Q³ α-cristobalite SiO2(101) surface (4.9 SiOH nm⁻²), band of the Si-O stretch of OH bonded to Si (mixed with the bend of OH bonded to Si; motion of the slab's own bonds; 5 modes per cell) at the reacting site before the step O-H* + InMe3 → O-InMe2* + CH4, in-plane cell area of 1.6 nm² by r2SCAN+rVV10 (remark: not checked against measurements) -> infrared intensity per cell for polarization perpendicular to the surface 370 km/mol